Computed values

monoclinic Nd₂HgO₄ (C2/m)
functional: r²SCAN
percent change of axes for 1 percent of volume (a): 0.26
percent change of axes for 1 percent of volume (b): 0.41
percent change of axes for 1 percent of volume (c): 0.12

monoclinic NaYP₂O₇ (P2₁)
functional: r²SCAN
largest longitudinal e: 0.39 C/m²
largest longitudinal d: 5.6 pC/N
largest shear d: 12.1 pC/N
largest longitudinal g: 81.0 mV m/N
largest thickness coupling k2: 3.8 %
largest shear thickness coupling k2: 5.1 %